evGW@r²SCAN gives Ga2AlBAs4 (space group P-42m) a theoretical energy gap of 1.17 eV.

PBEsol gives V2Ti2CN (space group Pm) (remark: doubtful: it relaxed to a cell whose proportions differ from the given one's by over 8%; without LO-TO splitting) a highest-frequency Γ mode without LO–TO splitting of 716 1/cm.